First-principles data

## MnIr2Sn in Fm-3m, on the lattice of MnIr2Ga
r2SCAN meta-GGA results
largest spin moment on one atom: 3.826 μB

## BaIrPtO6 in P312
M06-SX results
largest spin moment on one atom: 1.608 μB

## cubic perovskite TlNiF3 in Pm-3m, +2% biaxial strain parallel to (110), zero out-of-plane strain
GGA-PBEsol results
remark: doubtful: the result may have an error that comes from the set-up or the analysis
largest spin moment on one atom: 1.570 μB

## monoclinic MgMn2Hg2Te5 in Cm, magnetic ordering: ferromagnetic
BEEF-vdW results
largest spin moment on one atom: 4.290 μB

## rhombohedral Ca2MnBr6 in R-3
HLE17 results
largest spin moment on one atom: 4.604 μB

## tetragonal Rh2MnIn in P4/mmm, parallel spin configuration
GGA-PBEsol results
largest spin moment on one atom: 3.528 μB
density of states within about 0.4 eV of the Fermi level: 0.642 states/eV per atom
spin polarisation near the Fermi level: 63.85 %

## murdochite-type Mg6MnO8
B3LYP results
largest spin moment on one atom: 2.907 μB

## Ag2CoSnS4 in I-4, +0.5% biaxial strain in the (001) plane
r2SCAN+rVV10 results
largest spin moment on one atom: 2.353 μB

## V2TiS4Se2 in P3m1
HSE06 hybrid DFT results
largest spin moment on one atom: 1.166 μB

## monoclinic PbCr3SnO9 in Cc
PBE+U results
largest spin moment on one atom: 2.930 μB

## orthorhombic CrRuP in Pnma
LMBJ results
largest spin moment on one atom: 2.711 μB

## spinel Ni2GeO4
PBEsol+SOC results
largest spin moment on one atom: 1.542 μB
largest orbital moment on one atom, in size: 0.143 μB
experiment: ordered moment 2.2 μB (cubic, for Ni, 4.2 K)